{"compound": "fourth transition state (TS4) of H3PO4 attack on the Hf-O bond of the HfO2 model cluster Hf(OH)3-OHf(OH)3 in water", "system": "1 further explicit water, etchant at 1 mol/L, a path on which the metal first binds the new group; at this point: Hf-O breaks", "method": "ωB97M-V/SMD//B3LYP-D4", "Hf-O Wiberg bond order (bond to the leaving group)": 0.07, "intrinsic atomic orbital charge on the central Hf [e]": 1.82, "intrinsic atomic orbital charge on the leaving O [e]": -0.82}
{"compound": "second transition state in the aqueous cleavage of the Hf-O bond of Hf(OH)3-OHf(OH)3 (a cluster model of HfO2) by NH2OH (by its O)", "system": "3 further explicit waters, etchant at 1 mol/L, a path on which the metal first binds the new group; at this point: Hf-O breaks", "method": "ωB97M-V/SMD//B3LYP-D4", "Hf-O Wiberg bond order (bond to the leaving group)": 0.05, "intrinsic atomic orbital charge on the central Hf [e]": 1.77, "intrinsic atomic orbital charge on the leaving O [e]": -0.86}
{"compound": "first transition state in the aqueous cleavage of the Hf-O bond of Hf(OH)3-OHf(OH)3 (a cluster model of HfO2) by acetic acid", "system": "3 further explicit waters, etchant at 1 mol/L, a path on which the metal first binds the new group; at this point: Hf-O forms", "method": "ωB97M-V/SMD//B3LYP-D4", "Hf-O Wiberg bond order (bond to the leaving group)": 0.52}
{"compound": "the third transition state in the aqueous cleavage of the Hf-O bond of Hf(OSiH3)2(OH)-OSiH3 (a cluster model of a silicate of Hf) by HCl", "system": "3 further explicit waters, etchant at 1 mol/L, its parts already together, a path on which the metal first binds the new group; at this point: Hf-O breaks", "method": "ωB97M-V/SMD//B3LYP-D4", "Hf-O Wiberg bond order (bond to the leaving group)": 0.12, "intrinsic atomic orbital charge on the central Hf [e]": 1.62, "intrinsic atomic orbital charge on the leaving O [e]": -0.87}
{"compound": "first intermediate (IM1) of the aqueous Hf(OH)3-OHf(OH)3 + H3PO4 reaction (Hf–O cleavage, HfO2 cluster model)", "system": "4 further explicit waters, etchant at 1 mol/L, a path on which the metal first binds the new group; at this point: with the bond whole and a new group other than water on the metal", "method": "ωB97M-V/SMD//B3LYP-D4", "Hf-O Wiberg bond order (bond to the leaving group)": 0.46, "intrinsic atomic orbital charge on the central Hf [e]": 1.73, "intrinsic atomic orbital charge on the leaving O [e]": -0.81}
{"compound": "third transition state in the aqueous cleavage of the Hf-O bond of Hf(OSiH3)2(OH)-OSiH3 (a cluster model of a silicate of Hf) by HF", "system": "3 further explicit waters, etchant at 1 mol/L, a path on which the metal first binds the new group; at this point: Hf-O breaks", "method": "ωB97M-V/SMD//B3LYP-D4", "Hf-O Wiberg bond order (bond to the leaving group)": 0.10, "intrinsic atomic orbital charge on the central Hf [e]": 1.74, "intrinsic atomic orbital charge on the leaving O [e]": -0.88}